Computed values

crystal	space group	system	method	mean distance to the nearest neighbour [Å]	shortest distance from V to its first shell of neighbours [Å]	longest distance from V to its first shell of neighbours [Å]
lanthanum vanadium oxide LaVO3	R-3c	+3% shear strain between [11-20] and [1-100]	GGA-PBEsol	2.048	1.945	1.998